DFT results

According to DFT (r2SCAN), orthorhombic Mg₃CdO₄ in Pmmm, orthorhombic has a rms displacement along one axis at 0 K (Mg) of 0.050 Å, a rms displacement along one axis at 0 K (Cd) of 0.033 Å and a rms displacement along one axis at 0 K (O) of 0.055 Å. According to r2SCAN+rVV10, orthorhombic YAlTe₃ in Ama2, orthorhombic (remark: has imaginary modes) has a most imaginary phonon frequency of -9 cm-1, a highest phonon frequency of 357 cm-1 and a highest longitudinal phonon frequency at gamma of 357 cm-1. According to DFT (r2SCAN), trigonal GaAlN₂ in P3m1, trigonal has a compliances at 0 K (S11 + S12) of 2.15 1/TPa, a compliances at 0 K (S13) of -0.51 1/TPa and a compliances at 0 K (S33) of 2.76 1/TPa. At the DFT (r2SCAN) level, monoclinic CaGa₄O₇ in C2/c, monoclinic (temp. 300 K) shows a lattice thermal conductivity of 7.2 W/(m K), an isotopically pure lattice thermal conductivity of 7.3 W/(m K), a lattice thermal conductivity in 100 nm grains of 4.8 W/(m K), a lattice thermal diffusivity of 3.2 mm²/s, an isochoric heat capacity of 2.29 MJ/(m³ K) and a heat capacity weighted anharmonic linewidth percent of frequency of 1.3.